Computed values

Crystal & Theory & Remark & Thermodynamic energy threshold E_thr at 0 K [eV] \\
\hline
gas-phase dissociative ionization e⁻ + GeCl2(SMe2) → GeCl(SMe2)⁺ + Cl + 2 e⁻ & B2GP-PLYP-D3(BJ)//ωB97X-D3(BJ) & not checked against measurements & 10.24 \\